Calculated properties

At the r²SCAN level, hexagonal Al7Au12La2 [P-6] shows an Al 3p PDOS per atom integrated over occupied states of 2.4 and a DOS-weighted average of E − E_F over occupied Al 3p states of -4.01 eV.

At the r2SCAN+rVV10 level, triclinic Sb(CH3)(N3)2 [P-1] shows a N 2p PDOS per atom integrated over occupied states of 3.2, a centroid of the occupied N 2p PDOS (E_VBM = 0) of -5.17 eV, a H 1s PDOS per atom integrated over occupied states of 0.6 and a centroid of the occupied H 1s PDOS (E_VBM = 0) of -4.76 eV.

According to r²SCAN, monoclinic IrNi [C2/m] has a Ni 3d PDOS per atom integrated over occupied states of 8.7, a DOS-weighted average of E − E_F over occupied Ni 3d states of -2.16 eV, an Ir 5d PDOS per atom integrated over occupied states of 7.9 and a DOS-weighted average of E − E_F over occupied Ir 5d states of -3.88 eV.

According to r²SCAN, monoclinic Ca8GaZn2 [C2/m] has a Zn 3d PDOS per atom integrated over occupied states of 10, a DOS-weighted average of E − E_F over occupied Zn 3d states of -6.96 eV, a Ga 4s PDOS per atom integrated over occupied states of 1.7, a DOS-weighted average of E − E_F over occupied Ga 4s states of -5.66 eV, a Ga 4p PDOS per atom integrated over occupied states of 3.8 and a DOS-weighted average of E − E_F over occupied Ga 4p states of -1.10 eV.

According to r²SCAN, monoclinic Ni5Pt7 [C2] has a Ni 3d PDOS per atom integrated over occupied states of 8.7, a DOS-weighted average of E − E_F over occupied Ni 3d states of -2.16 eV, a Pt 5d PDOS per atom integrated over occupied states of 9.0 and a DOS-weighted average of E − E_F over occupied Pt 5d states of -3.71 eV.

At the r²SCAN level, hexagonal Nb4O11Sr [P6322] shows a Nb 4d PDOS per atom integrated over occupied states of 2.4, a centroid of the occupied Nb 4d PDOS (E_VBM = 0) of -3.63 eV, an O 2p PDOS per atom integrated over occupied states of 4.9 and a centroid of the occupied O 2p PDOS (E_VBM = 0) of -2.20 eV.

According to r²SCAN, tetragonal SiZn2Zr [P4/mmm] has a Zr 4d PDOS per atom integrated over occupied states of 3.9, a DOS-weighted average of E − E_F over occupied Zr 4d states of -2.77 eV, a Zn 3d PDOS per atom integrated over occupied states of 9.9, a DOS-weighted average of E − E_F over occupied Zn 3d states of -7.86 eV, a Si 3p PDOS per atom integrated over occupied states of 3.3 and a DOS-weighted average of E − E_F over occupied Si 3p states of -3.91 eV.

According to r²SCAN, hexagonal Ir2RhSc3Sn3 [P-62m] has a Sn 5s PDOS per atom integrated over occupied states of 1.4, a DOS-weighted average of E − E_F over occupied Sn 5s states of -8.03 eV, a Sn 5p PDOS per atom integrated over occupied states of 2.9 and a DOS-weighted average of E − E_F over occupied Sn 5p states of -3.22 eV.

According to r²SCAN, monoclinic LiClO4·H2O [C2/c] has a H 1s PDOS per atom integrated over occupied states of 0.4, a centroid of the occupied H 1s PDOS (E_VBM = 0) of -6.32 eV, a Cl 3p PDOS per atom integrated over occupied states of 1.4, a centroid of the occupied Cl 3p PDOS (E_VBM = 0) of -7.24 eV, an O 2p PDOS per atom integrated over occupied states of 4.8 and a centroid of the occupied O 2p PDOS (E_VBM = 0) of -2.80 eV.

At the r²SCAN level, orthorhombic Sc4Zn11Zr9 [Cmmm] shows a Sc 3d PDOS per atom integrated over occupied states of 2.1, a DOS-weighted average of E − E_F over occupied Sc 3d states of -1.38 eV, a Zr 4d PDOS per atom integrated over occupied states of 3.5, a DOS-weighted average of E − E_F over occupied Zr 4d states of -1.56 eV, a Zn 3d PDOS per atom integrated over occupied states of 9.9 and a DOS-weighted average of E − E_F over occupied Zn 3d states of -7.19 eV.

According to r²SCAN, Sc2Ag3Zn4 [P-3m1] has a Sc 3d PDOS per atom integrated over occupied states of 2.3, a DOS-weighted average of E − E_F over occupied Sc 3d states of -1.74 eV, an Ag 4d PDOS per atom integrated over occupied states of 9.8, a DOS-weighted average of E − E_F over occupied Ag 4d states of -5.13 eV, a Zn 3d PDOS per atom integrated over occupied states of 10 and a DOS-weighted average of E − E_F over occupied Zn 3d states of -7.54 eV.

At the r2SCAN+U+rVV10 level, CsZnCrCl6 [P312] shows a Cs 5p PDOS per atom integrated over occupied states of 6.0, a centroid of the occupied Cs 5p PDOS (E_VBM = 0) of -6.26 eV, a Zn 3d PDOS per atom integrated over occupied states of 10, a centroid of the occupied Zn 3d PDOS (E_VBM = 0) of -4.86 eV, a Cr 3d PDOS per atom integrated over occupied states of 4.4 and a centroid of the occupied Cr 3d PDOS (E_VBM = 0) of -1.84 eV.

According to r²SCAN, cubic Cr4CuSe8V [F-43m] has a Cu 3d PDOS per atom integrated over occupied states of 9.7, a centroid of the occupied Cu 3d PDOS (E_VBM = 0) of -1.90 eV, a Cr 3d PDOS per atom integrated over occupied states of 4.7, a centroid of the occupied Cr 3d PDOS (E_VBM = 0) of -2.36 eV, a V 3d PDOS per atom integrated over occupied states of 3.6 and a centroid of the occupied V 3d PDOS (E_VBM = 0) of -1.95 eV.

At the r²SCAN level, tetragonal GeHfPt5 [P4/mmm] shows a Hf 5d PDOS per atom integrated over occupied states of 2.9, a DOS-weighted average of E − E_F over occupied Hf 5d states of -4.48 eV, a Pt 5d PDOS per atom integrated over occupied states of 9.0, a DOS-weighted average of E − E_F over occupied Pt 5d states of -4.22 eV, a Ge 4s PDOS per atom integrated over occupied states of 1.4 and a DOS-weighted average of E − E_F over occupied Ge 4s states of -10.64 eV.

At the r²SCAN level, tetragonal AuBaGaIn2 [I4mm] shows a Ba 5p PDOS per atom integrated over occupied states of 6.0, a DOS-weighted average of E − E_F over occupied Ba 5p states of -13.68 eV, an Au 5d PDOS per atom integrated over occupied states of 9.6, a DOS-weighted average of E − E_F over occupied Au 5d states of -4.81 eV, an In 5s PDOS per atom integrated over occupied states of 1.2 and a DOS-weighted average of E − E_F over occupied In 5s states of -5.38 eV.

According to r2SCAN+U, PbCuNiF6 [C2/c] has a Ni 3d PDOS per atom integrated over occupied states of 8.1, a centroid of the occupied Ni 3d PDOS (E_VBM = 0) of -2.01 eV, a F 2p PDOS per atom integrated over occupied states of 5.7 and a centroid of the occupied F 2p PDOS (E_VBM = 0) of -3.38 eV.

At the r2SCAN+U level, monoclinic BiMn2O6Sr [Cm] shows an O 2p PDOS per atom integrated over occupied states of 5.1 and a DOS-weighted average of E − E_F over occupied O 2p states of -3.46 eV.

At the r²SCAN level, CrRhAs2 [Pmn21] shows an As 4p PDOS per atom integrated over occupied states of 3.5 and a DOS-weighted average of E − E_F over occupied As 4p states of -4.31 eV.

According to r²SCAN, monoclinic AsP2Sr2Zn2 [C2/m] has a P 3p PDOS per atom integrated over occupied states of 4.8 and a centroid of the occupied P 3p PDOS (E_VBM = 0) of -2.99 eV.

According to r²SCAN, orthorhombic In2LaY2 [Cmcm] has a La 5d PDOS per atom integrated over occupied states of 2.2, a DOS-weighted average of E − E_F over occupied La 5d states of -1.50 eV, a La 4f PDOS per atom integrated over occupied states of 0.1, a DOS-weighted average of E − E_F over occupied La 4f states of -0.90 eV, an Y 4d PDOS per atom integrated over occupied states of 2.0 and a DOS-weighted average of E − E_F over occupied Y 4d states of -1.31 eV.

According to r²SCAN, B19 IrW [Pmma] has a W 5d PDOS per atom integrated over occupied states of 4.9, a DOS-weighted average of E − E_F over occupied W 5d states of -3.00 eV, an Ir 5d PDOS per atom integrated over occupied states of 7.8 and a DOS-weighted average of E − E_F over occupied Ir 5d states of -3.61 eV.

At the r²SCAN level, monoclinic AuGe3Y3 [C2/m] shows an Y 4d PDOS per atom integrated over occupied states of 2.1, a DOS-weighted average of E − E_F over occupied Y 4d states of -2.40 eV, an Au 5d PDOS per atom integrated over occupied states of 9.5, a DOS-weighted average of E − E_F over occupied Au 5d states of -5.67 eV, a Ge 4s PDOS per atom integrated over occupied states of 1.4 and a DOS-weighted average of E − E_F over occupied Ge 4s states of -9.00 eV.

At the r²SCAN level, cubic InNb6Si [Pm-3] shows a Si 3p PDOS per atom integrated over occupied states of 2.8 and a DOS-weighted average of E − E_F over occupied Si 3p states of -3.27 eV.

According to r²SCAN, Pd6CuZn [P4/mmm] has a Pd 4d PDOS per atom integrated over occupied states of 9.4, a DOS-weighted average of E − E_F over occupied Pd 4d states of -2.67 eV, a Cu 3d PDOS per atom integrated over occupied states of 9.8, a DOS-weighted average of E − E_F over occupied Cu 3d states of -2.20 eV, a Zn 3d PDOS per atom integrated over occupied states of 10 and a DOS-weighted average of E − E_F over occupied Zn 3d states of -7.05 eV.